Co1 Mn1 Ni1 Pd1 (space group Pmm2, orthorhombic), +2% biaxial strain in the (010) plane by PBE -> D(E) averaged from about 0.2 eV below to about 0.2 eV above EF 0.795 states/eV per atom, ⟨vF⟩ 2.724 10⁵ m/s, spin polarization around the Fermi energy -62.97 %, maximum local spin moment 3.671 μB, strain-induced change in total energy 4.334 meV atom⁻¹, average in-plane stress (tensile positive) 2.229 GPa
Au1 Pt1 (space group R-3m, rhombohedral), +1.6% biaxial strain in the (0001) plane, other dimensions held by PBEsol -> D(E) averaged from about 0.2 eV below to about 0.2 eV above EF 0.637 states/eV per atom, ⟨vF⟩ 5.884 10⁵ m/s, strain-induced change in total energy 12.19 meV atom⁻¹, average in-plane stress (tensile positive) 7.280 GPa
Ba1 Pt1 Sn1 (space group P-6m2, hexagonal) by PBEsol -> D(E) averaged from about 0.2 eV below to about 0.2 eV above EF 0.805 states/eV per atom, free-carrier plasma energy averaged over all directions 4.359 eV, basal-plane Drude plasma energy ħω_p 4.656 eV, c-axis unscreened plasma energy 3.694 eV, direction-averaged ρλ 14.94 10⁻¹⁶ Ω m², in-plane ρλ product 16.11 10⁻¹⁶ Ω m²
Ga1 Sb1, two-dimensional crystal by PBE (remark: doubtful) -> D(E) averaged from about 0.2 eV below to about 0.2 eV above EF 0.211 states/eV per atom
Co1 Cu1 (space group Cmmm, orthorhombic) by LDA -> D(E) averaged from about 0.2 eV below to about 0.2 eV above EF 1.119 states/eV per atom, ⟨vF⟩ 2.951 10⁵ m/s, spin polarization around the Fermi energy -65.23 %, maximum local spin moment 1.501 μB
layered perovskite Sr2MoO4 (space group I4/mmm), +2.4% uniaxial strain along [110] by PBEsol -> D(E) averaged from about 0.2 eV below to about 0.2 eV above EF 0.383 states/eV per atom, strain-induced change in total energy 4.042 meV atom⁻¹, uniaxial stress σ (positive in tension) 3.884 GPa
C1 Hf1 Pb1 Sn1 (space group R3m, rhombohedral) by r2SCAN+rVV10 -> D(E) averaged from about 0.2 eV below to about 0.2 eV above EF 0.249 states/eV per atom
HfTi3NbN5 (space group R3m) by r2SCAN -> D(E) averaged from about 0.2 eV below to about 0.2 eV above EF 0.397 states/eV per atom
C1 Si3 (space group R3m, rhombohedral), at 20 GPa by r2SCAN (remark: doubtful: it relaxed to a cell whose proportions differ from the given one's by over 8%) -> D(E) averaged from about 0.2 eV below to about 0.2 eV above EF 0.212 states/eV per atom, ⟨vF⟩ 9.616 10⁵ m/s
CdMnO2 (space group R-3m), +2.25% biaxial strain in the (0001) plane by PBE (remark: not the ground state; doubtful) -> D(E) averaged from about 0.2 eV below to about 0.2 eV above EF 0.141 states/eV per atom, spin polarization around the Fermi energy 84.71 %
Si4 Ti1 V1 Zr2 (space group Pmmm, orthorhombic) by WC -> D(E) averaged from about 0.2 eV below to about 0.2 eV above EF 0.551 states/eV per atom
In2 O1 (space group Pn-3m, cubic) by r2SCAN -> D(E) averaged from about 0.2 eV below to about 0.2 eV above EF 0.411 states/eV per atom
LaIn3 (space group Pm-3m) by PW91 -> D(E) averaged from about 0.2 eV below to about 0.2 eV above EF 0.516 states/eV per atom, modulus of rigidity (Hill average) 24.82 GPa, E_VRH 63.34 GPa, elastic stiffness c11 77.44 GPa, elastic stiffness c12 32.02 GPa, elastic stiffness c44 26.33 GPa
Ce1 Ga6 Pd1 (space group P4/mmm, tetragonal) by optB88-vdW (remark: doubtful: the average over energy may be far from the value at the Fermi level itself, and can even change the other way) -> D(E) averaged from about 0.2 eV below to about 0.2 eV above EF 0.996 states/eV per atom
Ni5 Ti3 (space group Im-3m, cubic) by PW91 -> D(E) averaged from about 0.2 eV below to about 0.2 eV above EF 1.163 states/eV per atom
S2 Se1 Sn4 Te1 (space group Pm, monoclinic), on the lattice of Ge4S2SeTe by LDA (remark: doubtful) -> D(E) averaged from about 0.2 eV below to about 0.2 eV above EF 0.077 states/eV per atom
HfTiMo2C4 (space group C2/m), -2% uniaxial strain along [010] by r2SCAN+SOC -> D(E) averaged from about 0.2 eV below to about 0.2 eV above EF 0.275 states/eV per atom
As1 In2 N1 (space group R3m, rhombohedral) by LDA -> D(E) averaged from about 0.2 eV below to about 0.2 eV above EF 0.202 states/eV per atom
Hf1 Ru4 Si4 Ta1 (space group P4/mmm, tetragonal), on the lattice of Ru4HfZrSi4 by r2SCAN -> D(E) averaged from about 0.2 eV below to about 0.2 eV above EF 0.459 states/eV per atom
Nb (space group Im-3m), at 4 GPa by PBE -> D(E) averaged from about 0.2 eV below to about 0.2 eV above EF 1.508 states/eV per atom, ⟨vF⟩ 5.637 10⁵ m/s
HfZrNbN3 (space group P3m1) by PBEsol -> D(E) averaged from about 0.2 eV below to about 0.2 eV above EF 0.344 states/eV per atom
Ge1 Sn5 (space group P3m1, trigonal) by PBEsol (remark: doubtful) -> D(E) averaged from about 0.2 eV below to about 0.2 eV above EF 0.089 states/eV per atom
TiMoN2 (space group P-3m1) by PW91 -> D(E) averaged from about 0.2 eV below to about 0.2 eV above EF 0.303 states/eV per atom, ⟨vF⟩ 3.540 10⁵ m/s
Co1 Si1 Ti1 (space group P-62m, hexagonal), +1% biaxial strain in the (0001) plane by LDA -> D(E) averaged from about 0.2 eV below to about 0.2 eV above EF 0.847 states/eV per atom
Fe2Ni5 (space group R-3m), +0.75% biaxial strain in the (11-20) plane by r2SCAN -> D(E) averaged from about 0.2 eV below to about 0.2 eV above EF 0.938 states/eV per atom, spin polarization around the Fermi energy -70.62 %, maximum local spin moment 2.801 μB
Sb1 Sc1 (space group Fm-3m, cubic), at 16 GPa by r2SCAN -> D(E) averaged from about 0.2 eV below to about 0.2 eV above EF 0.150 states/eV per atom
Ag1 Cu2 Sn1 (space group P-6m2, hexagonal) by r2SCAN -> D(E) averaged from about 0.2 eV below to about 0.2 eV above EF 0.396 states/eV per atom, ⟨vF⟩ 9.882 10⁵ m/s
Li1 Na1 Nb1 Se2 (space group P3m1, trigonal) by revTPSS -> D(E) averaged from about 0.2 eV below to about 0.2 eV above EF 0.399 states/eV per atom
Sn2GeC (space group P3m1) by WC (remark: doubtful) -> D(E) averaged from about 0.2 eV below to about 0.2 eV above EF 0.215 states/eV per atom
B3 Ga1 N2 P2 (space group P3m1, trigonal) by PBEsol+D3(BJ) -> D(E) averaged from about 0.2 eV below to about 0.2 eV above EF 0.212 states/eV per atom
Ir1 O3 Ti1 (space group R3, rhombohedral) by LDA -> D(E) averaged from about 0.2 eV below to about 0.2 eV above EF 0.960 states/eV per atom, maximum local spin moment 0.000 μB
Ge2 Ni1 Ru1 (space group P4/mmm, tetragonal), +1.8% shear strain between [110] and [001] by PBE -> D(E) averaged from about 0.2 eV below to about 0.2 eV above EF 0.547 states/eV per atom, ⟨vF⟩ 4.010 10⁵ m/s, strain-induced change in total energy 0.366 meV atom⁻¹, shear stress 0.520 GPa